DFT results

Compound & Space group & Method & Result \\
\hline
KBi$_{4}$Cu$_{3}$W$_{8}$O$_{32}$ & P$\bar{1}$ & HSE06 & calculated band gap including spin-orbit coupling 1.83 eV; volumetric mass density 7.68 g/cc; energy relative to competing phases 42 meV atom⁻¹ \\
Ag$_{4}$In$_{3}$Sb(SeO$_{4}$)$_{8}$ & C2/m & r2SCANh & calculated band gap including spin-orbit coupling 2.60 eV; volumetric mass density 4.76 g/cc; energy relative to competing phases 40 meV atom⁻¹ \\
La$_{12}$Sb$_{3}$PO$_{28}$ & C2/m & r2SCANh & calculated band gap including spin-orbit coupling 4.11 eV; volumetric mass density 6.51 g/cc; energy relative to competing phases 82 meV atom⁻¹ \\
Bi$_{24}$V$_{2}$O$_{41}$ & P222 & HSE06 & calculated band gap including spin-orbit coupling 2.48 eV \\
Ba16Mn7SnI48 & P-1 & r2SCAN+U+rVV10 & calculated band gap including spin-orbit coupling 2.92 eV \\
HgCd24Be7O32 & Cm & HSE06 & calculated band gap including spin-orbit coupling 1.62 eV; volumetric mass density 6.65 g/cc; energy relative to competing phases 87 meV atom⁻¹ \\
Mg$_{8}$Cd$_{16}$TeSe$_{16}$S$_{7}$ & Pm & HSEsol & calculated band gap including spin-orbit coupling 2.11 eV; volumetric mass density 4.73 g/cc; energy relative to competing phases 48 meV atom⁻¹ \\
Zn$_{24}$NbV$_{15}$O$_{64}$ & Cm & HSE06 & calculated band gap including spin-orbit coupling 4.33 eV \\
SrMg$_{15}$C$_{8}$ & F$\bar{4}$3m & r2SCANh & calculated band gap including spin-orbit coupling 1.56 eV; volumetric mass density 2.70 g/cc; energy relative to competing phases 280 meV atom⁻¹ \\
Sr16YSc31O64 & Cm & HSE06 & calculated band gap including spin-orbit coupling 4.47 eV \\
Ag$_{16}$Ga$_{16}$Te$_{7}$SeS$_{24}$ & C2 & r2SCANh & calculated band gap including spin-orbit coupling 1.94 eV; volumetric mass density 5.10 g/cc; energy relative to competing phases 23 meV atom⁻¹ \\
BaPb$_{7}$Ti$_{12}$O$_{32}$ & Cm & HSE06+D3 & calculated band gap including spin-orbit coupling 2.86 eV; volumetric mass density 6.34 g/cc; energy relative to competing phases 46 meV atom⁻¹ \\
Bi$_{12}$Sc$_{11}$InO$_{48}$ & C2 & HSEsol & calculated band gap including spin-orbit coupling 2.83 eV; volumetric mass density 7.32 g/cc; energy relative to competing phases 34 meV atom⁻¹ \\
ScGa$_{7}$N$_{8}$ & Cm & HSE06 & calculated band gap including spin-orbit coupling 3.38 eV \\
Ni$_{8}$GaB$_{15}$O$_{32}$ & P1 & r2SCAN+U & calculated band gap including spin-orbit coupling 3.88 eV \\
HfSn7O8(SO4)8 & P-1 & r2SCANh & calculated band gap including spin-orbit coupling 4.77 eV; volumetric mass density 4.27 g/cc; energy relative to competing phases 34 meV atom⁻¹ \\
La$_{15}$YSi$_{24}$O$_{72}$ & P1 & HSE06 & calculated band gap including spin-orbit coupling 6.13 eV \\
AgCuMg$_{28}$Al$_{2}$O$_{32}$ & Cmmm & r2SCANh & calculated band gap including spin-orbit coupling 2.23 eV; volumetric mass density 3.94 g/cc; energy relative to competing phases 71 meV atom⁻¹ \\
Ga$_{8}$SnSi$_{7}$O$_{28}$ & P1 & HSE06 & calculated band gap including spin-orbit coupling 5.05 eV \\
ScGa$_{24}$Al$_{7}$N$_{32}$ & P1 & r2SCANh & calculated band gap including spin-orbit coupling 3.67 eV; volumetric mass density 5.47 g/cc; energy relative to competing phases 20 meV atom⁻¹ \\
Zn$_{32}$O$_{16}$TeS$_{15}$ & I$\bar{4}$ & r2SCANh & calculated band gap including spin-orbit coupling 2.05 eV; volumetric mass density 4.99 g/cc; energy relative to competing phases 84 meV atom⁻¹ \\
Ag16ScGa7B8S32 & I-4 & r2SCANh & calculated band gap including spin-orbit coupling 2.80 eV; volumetric mass density 4.62 g/cc; energy relative to competing phases 34 meV atom⁻¹ \\
Ba$_{7}$CdGa$_{32}$O$_{56}$ & C2 & HSE06 & calculated band gap including spin-orbit coupling 3.92 eV \\
CaMg$_{7}$Hg$_{8}$O$_{16}$ & C2/m & B3LYP & calculated band gap including spin-orbit coupling 3.69 eV; volumetric mass density 7.50 g/cc; energy relative to competing phases 22 meV atom⁻¹ \\